NbTi5C6 [P-3m1] was studied in HSE06 hybrid DFT, where its average DOS within approximately ±0.4 eV of the Fermi level equals 0.161 states/eV per atom.
Within mBEEF, ordered BaAg4Zn0.5Hg0.5 [P-6m2] is found to have an average DOS within approximately ±0.4 eV of the Fermi level of 0.371 states/eV per atom.
Within HSE06 hybrid DFT, Y3ZnHgIn [I4/mmm] is found to have an average DOS within approximately ±0.4 eV of the Fermi level of 0.561 states/eV per atom and a largest normal-mode wavenumber at the simulation cell's Brillouin-zone center of 173.2 cm^-1.
Within rMS-RPBEl, Hf4SnPbAs6 [I-42m] is found to have an average DOS within approximately ±0.4 eV of the Fermi level of 0.395 states/eV per atom.
Within HSE06 hybrid DFT, TaCo2Ru [P4/mmm] is found to have an average DOS within approximately ±0.4 eV of the Fermi level of 0.538 states/eV per atom, a largest normal-mode wavenumber at the simulation cell's Brillouin-zone center of 292.9 cm^-1 and a TaCo3–TaRu3 mixing energy (Pm-3m endmembers as reference) of 17.32 meV per atom.
ZrSc3Au4 [I4mm] was studied in revTPSS, where its average DOS within approximately ±0.4 eV of the Fermi level equals 0.981 states/eV per atom.
Ni10SnSb [C2/m] was studied in r2SCAN meta-GGA, where its average DOS within approximately ±0.4 eV of the Fermi level equals 1.315 states/eV per atom, its largest normal-mode wavenumber at the simulation cell's Brillouin-zone center equals 284.8 cm^-1 and its Ni5Sb–Ni5Sn mixing energy (Cmmm endmembers as reference) equals 6.827 meV per atom.
Mn10PbSi [C2/m] was studied in HSE12s (remark: doubtful: it relaxed to a cell whose proportions differ from the given one's by over 8%), where its average DOS within approximately ±0.4 eV of the Fermi level equals 0.355 states/eV per atom, its spin polarization near the Fermi level equals -32.45 % and its maximum local spin moment equals 4.566 Bohr magnetons.
Within SOGGA, Ca2Sn3Al [P1] is found to have an average DOS within approximately ±0.4 eV of the Fermi level of 0.478 states/eV per atom.
alpha-Ti3C2Si was studied in LDA+SOC, where its average DOS within approximately ±0.4 eV of the Fermi level equals 0.316 states/eV per atom.
Within AM05, B5N2Sb2As [Cm] is found to have an average DOS within approximately ±0.4 eV of the Fermi level of 0.076 states/eV per atom.
In3Al2GaSb6 [C2/m] was studied in HISS, where its average DOS within approximately ±0.4 eV of the Fermi level equals 0.447 states/eV per atom.
Within DFT-LDA, Mn2GaSi [Cmmm] is found to have an average DOS within approximately ±0.4 eV of the Fermi level of 0.802 states/eV per atom, a spin polarization near the Fermi level of -43.48 % and a maximum local spin moment of 1.806 Bohr magnetons.
Within DFT (PBEsol), TiMo3Si2C6 [P3m1] is found to have an average DOS within approximately ±0.4 eV of the Fermi level of 0.428 states/eV per atom.
IrCrO4 [Cmmm] was studied in DFT-LDA, where its average DOS within approximately ±0.4 eV of the Fermi level equals 0.366 states/eV per atom, its spin polarization near the Fermi level equals 26.45 % and its maximum local spin moment equals 1.973 Bohr magnetons.
Within DFT-LDA, SnPb3 [R3m] is found to have an average DOS within approximately ±0.4 eV of the Fermi level of 0.236 states/eV per atom.